Computed values

Fd-3m diamond containing 5.5×10²¹ cm⁻³ of substitutional Te (3.12% of all C sites) (periodic impurity array (q = 0), undoped r2SCAN latt. params., site sym. 3m, w/o SOC) was studied in LAK on r²SCAN geometries (remark: not checked against measurements; another form is close in energy, and other methods may prefer it; a negative gap means that bands overlap; its carriers are neither clearly free nor bound), where its calculated Eg between filled and empty bands (doped supercell, sampled k-points) equals -0.062 eV.